compound & symmetry & theory & result \\
\hline
Cs$_3$ErS$_3$ & C2/m & r²SCAN+rVV10 & volume 39 Å³/atom \\
MgGa$_2$SnN$_4$ & I-42m & DFT (r2SCAN) & shear modulus 84 GPa; Young's modulus 215 GPa \\